Calculated properties

(101)-oriented SiO<sub>2</sub> in the alpha-cristobalite phase with 4.9 surface Cl atoms per nm², etch step (*O)3SiCl + HF(g) + NH3(g) → (*O)2SiClF + *OH + NH3(g) (HF breaking the Si-O back bond, with NH3 as the proton's relay), A<sub>cell</sub> = 1.63 nm² by transition-state theory on HSE06-D3(BJ)//r2SCAN+rVV10 with a CCSD(T) cluster correction (remark: r2SCAN+rVV10 missed its lab check on barriers; the products lie above the transition state) → log10 of the forward rate constant (s⁻¹) at 25 °C, starting from the adsorbed reactant -2.2, log10 of the forward rate constant (s⁻¹) at 250 °C, starting from the adsorbed reactant 3.4, log10 of the forward rate constant (s⁻¹) at 600 °C, starting from the adsorbed reactant 6.4